Q: What does r2SCAN+U give for Sr2Pb2HoCu3O8 (space group P4/mmm) (remark: 4f levels left out)?
A: The calculated least direct gap is 1.09 eV and the calculated band gap with spin-orbit coupling is 0.98 eV.

Q: What does DFT (r2SCAN) give for Ca3GaAs3 (space group Pnma)?
A: The volume is 24.6 Å³ per atom.

Task: estimate the DFT (r2SCAN) result for CaRh2Sn2 (space group P4/nmm).
Answer: volume 21.3 Å³ per atom

Task: estimate the r2SCAN shifted to the HSE06 gap result for CaTiWO6 (space group P-31c).
Answer: refractive index at 589 nm (across c) 2.24 and refractive index at 589 nm (along c) 2.06

Task: estimate the DFT (r2SCAN) result for Ti6SiSb2 (space group P-62m).
Answer: nearest neighbours (Ti–Si) 2.50 Å and nearest neighbours (Ti–Sb) 2.76 Å

Q: What does DFT (r2SCAN) give for HfTiNi2Cu2Ga2 (space group P-4m2)?
A: The nearest neighbours (Cu–Ga) is 2.54 Å, the nearest neighbours (Ti–Cu) is 2.54 Å, the nearest neighbours (Ni–Ga) is 2.55 Å, the nearest neighbours (Ti–Ni) is 2.55 Å and the nearest neighbours (Hf–Ni) is 2.64 Å.

Task: estimate the DFT (r2SCAN) result for SrMg8Al4 (space group I4/mmm).
Answer: resistivity times mean free path along worst axis 20.4 ×10⁻¹⁶ Ω m²

Q: What does DFT (r2SCAN) give for Cs4Rb2Zn2O5 (space group C2/m)?
A: The energy above hull is 6 meV/atom, the cohesive energy is 3.02 eV/atom and the density is 4.82 g/cm³.

Q: What does DFT (r2SCAN) give for MnFe4 (space group Fmmm)?
A: The log moment slope with log volume is 1.00 and the hydrostatic bulk modulus is 107 GPa.

Q: What does r2SCAN+rVV10 give for C13H14BN3O (space group P1)?
A: The electron mass (at 20° from [10−1]) is 1.6 m_e, the electron mass (at 12° from b) is 4.7 m_e and the electron mass (at 9° from [1−11]) is 10 m_e.

Task: estimate the DFT (r2SCAN) result for Sc2Rh5Ga (space group Pbam).
Answer: colour CIELAB (L*) 76, colour CIELAB (a*) -1, colour CIELAB (b*) -5 and colour CIELAB (C*) 5

Q: What does DFT (r2SCAN) give for AgMgF4 (space group P2_1/c)?
A: The nearest neighbours (Mg–F) is 1.96 Å and the nearest neighbours (Ag–F) is 2.03 Å.

Task: estimate the r2SCAN+U result for NaCrVCl6 (space group P-31c).
Answer: net moment 0.67 μB per atom

Task: estimate the DFT (r2SCAN) result for AgAu4In (space group Cmmm).
Answer: states at the Fermi level 0.29 per eV per atom

Q: What does DFT (r2SCAN) give for Ga2Al (space group C2/m)?
A: The calculated band gap is 0.00 eV.

Task: estimate the DFT (r2SCAN) result for Pt2CuAu (space group C2/m).
Answer: mean Bader basin volume (Pt) 16.4 Å³, mean Bader basin volume (Cu) 10.7 Å³ and mean Bader basin volume (Au) 16.5 Å³

Task: estimate the DFT (r2SCAN) result for CsRuTeO6 (space group Imma).
Answer: volume 14.6 Å³ per atom

Q: What does DFT (r2SCAN) give for Ba2PdPtGa6 (space group R-3m)?
A: The states at the Fermi level is 0.22 per eV per atom.

Q: What does DFT (r2SCAN) give for the 121Sb Mössbauer parameters of Sc4SbTeSe2 (space group P2/m)?
A: The isomer shift against InSb (Sb) is 1.56 mm/s, the quadrupole coupling (Sb) is 0.26 mm/s, the field gradient Vzz (Sb) is -0.60 ×10²¹ V/m² and the field gradient's asymmetry (Sb) is 0.23.

Q: What does r2SCAN+rVV10 give for NaLiPb2Br6 (space group R3)?
A: The hole mass (in the ab plane) is 1.2 m_e and the hole mass (along c) is 1.6 m_e.

Task: estimate the DFT (r2SCAN) result for BaYb6Si7O24 (space group P2_1/m).
Answer: energy above hull 0.0 meV/atom, cohesive energy 6.33 eV/atom, density 5.93 g/cm³ and formation energy with spin-orbit coupling -3.318 eV/atom

Task: estimate the DFT (r2SCAN) result for Sc2Zn3Al3 (space group Pm).
Answer: electrons per atom (filled shells, Sc 3d) 2.3, band centre from the Fermi level (filled shells, Sc 3d) -1.81 eV, electrons per atom (filled shells, Zn 3d) 9.9, band centre from the Fermi level (filled shells, Zn 3d) -7.55 eV, electrons per atom (filled shells, Al 3p) 2.7 and band centre from the Fermi level (filled shells, Al 3p) -3.31 eV

Q: What does r2SCAN+rVV10 give for KSbOSe (space group Cc)?
A: The electrons per atom (filled shells, K 3p) is 6.0, the band centre from the valence band top (filled shells, K 3p) is -13.14 eV, the electrons per atom (filled shells, Sb 5s) is 1.6, the band centre from the valence band top (filled shells, Sb 5s) is -7.50 eV, the electrons per atom (filled shells, Sb 5p) is 1.9 and the band centre from the valence band top (filled shells, Sb 5p) is -3.54 eV.

Q: What does DFT (r2SCAN) give for VNi4Cu3 (space group I4/mmm)?
A: The interband ε2 (0.5 eV) is 56, the interband ε2 (0.75 eV) is 71, the interband ε2 (1 eV) is 61, the interband ε2 (1.25 eV) is 65, the interband ε2 (1.5 eV) is 61 and the interband ε2 (2 eV) is 30.

Task: estimate the r2SCAN+U result for La2CoGaO6 (space group R-3).
Answer: quadrupole coupling size (Co) 3.67 MHz, highest NQR line (Co) 0.785 MHz, field gradient Vzz (Ga) 0.51 ×10²¹ V/m², field gradient's asymmetry (Ga) 0.02, quadrupole coupling size (Ga) 2.12 MHz and highest NQR line (Ga) 1.06 MHz

Q: What does r2SCAN+U give for Ba3NiOs2O9 (space group P-3m1)?
A: The volume is 13.1 Å³ per atom.

Task: estimate the DFT (r2SCAN) result for NaInOSe (space group Pmc21).
Answer: nearest neighbours (In–O) 2.05 Å, nearest neighbours (Na–O) 2.39 Å and nearest neighbours (In–Se) 2.58 Å

Task: estimate the DFT (r2SCAN) result for Ba4SrInAl5 (space group P-6m2).
Answer: mean Bader basin volume (Ba) 31.0 Å³, mean Bader basin volume (Sr) 24.7 Å³, mean Bader basin volume (In) 63.1 Å³ and mean Bader basin volume (Al) 28.6 Å³

Task: estimate the DFT (r2SCAN) result for tetragonal perovskite SrNbO3 (space group I4/mcm).
Answer: energy of formation -3.09 eV per atom

Q: What does DFT (r2SCAN) give for CaCrNpO6 (space group C2/c)?
A: The mean electron mass is 8.10 electron masses.

Task: estimate the r2SCAN+U result for CaV4O4(PO4)4 (space group P-1).
Answer: effective density of valence states at 300 K 6.4e+19 per cm³, distance to the next valence band of its spin 0.28 eV and distance to the valence top of the other spin 1.42 eV

Q: What does r2SCAN shifted to the HSE06 gap give for FrTl(SeO4)2 (space group R-3)?
A: The refractive index at 589 nm (across c) is 1.79 and the refractive index at 589 nm (along c) is 1.81.